First-principles data

Cd3TeS2 [Cc, #9] | Boltzmann equation in r2SCAN | relative coherence contribution to the lattice thermal conductivity at 300 K (BTE, r2SCAN) 2.60 % | lattice thermal conductivity anisotropy κ_max/κ_min at 300 K (r2SCAN) 1.21 | r2SCAN phonon thermal conductivity κ_ph in the direction of poorest heat conduction at 300 K 3.75 W/m·K | r2SCAN average phonon linewidth-to-frequency ratio at 300 K 1.4 % | average κ_L at 300 K (BTE, r2SCAN) 4.19 W/m·K